Th3B2C3 (P2/m): calculated and measured properties

### Density
| source | value | notes |
|---|---|---|
| expt. | 9.94 g/cm³ | from unit cell |
| PBEsol | 10.13 g/cm³ | calculated |
| r2SCAN+rVV10 | 9.76 g/cm³ | calculated |
| r2SCAN | 9.66 g/cm³ | calculated |